Simulation summary

[vdW-DF2] MgZnAl4O8 [F-43m], +3.6% biaxial strain in the (001) plane, other dimensions held: calculated smallest direct gap = 4.023 eV
[PBEsol] trigonal TaWS₃Se [P3m1]: calculated band gap = 0.00 eV
[GFN1-xTB (tight binding)] trigonal Zr₂S₃Se [P3m1] (remark: doubtful: it relaxed to a cell whose proportions differ from the given one's by over 8%): elastic constant C33 = 71.08 GPa, elastic constant C44 = 7.32 GPa, Poisson's ratio (Hill average) = 0.348
[PET-OMat-S (machine-learned potential)] cubic La₃MnBr₃ [Pm3̄m] (remark: not the ground state): shear modulus (Hill average) = 20.20 GPa, Young's modulus (Hill average) = 51.99 GPa, elastic constant C11 = 87.62 GPa, elastic constant C12 = 17.18 GPa, elastic constant C44 = 13.67 GPa, Poisson's ratio (Hill average) = 0.287